First-principles data

At the rVV10 level, InSiS3 in P-31m shows a hole mass (harmonic mean over directions) of 1.294 m_e, a shear modulus (Hill average) of 18.28 GPa, a Young's modulus (Hill average) of 46.90 GPa, an elastic constant C11 of 112.3 GPa and an elastic constant C12 of 36.25 GPa.
At the revTPSS level, Pb3Sn3Se2S4 in P1 shows a hole mass (harmonic mean over directions) of 0.374 m_e.
At the DFT-r2SCAN level, Al6PSb5 in P3m1 shows a hole mass (harmonic mean over directions) of 0.266 m_e.
At the TASK level, B3N2P in R32 shows a hole mass (harmonic mean over directions) of 0.861 m_e.
At the r²SCAN+D3(BJ) level, AgCN in P6mm (remark: doubtful: it relaxed to a cell whose proportions differ from the given one's by over 8%) shows a hole mass (harmonic mean over directions) of 1.272 m_e.
According to DFT-r2SCAN, Cu4ZrS4 in I-42m (remark: doubtful) has a hole mass (harmonic mean over directions) of 1.558 m_e.
At the DFT-r2SCAN level, SrGeSn2O6 in Imm2 (remark: doubtful: this method may have relaxed the cell to another structure than the given one) shows a hole mass (harmonic mean over directions) of 1.790 m_e.
At the DFT-r2SCAN level, Cs3AgBr2 in I4/mmm shows a hole mass (harmonic mean over directions) of 0.730 m_e.